First-principles data

A (010)-oriented surface of Ge₃O₄ (Pbam, no. 55) (slab thickness = 12.5 Å) was studied in r2SCAN meta-GGA, where its theoretical VBM–CBM gap equals 2.1 eV.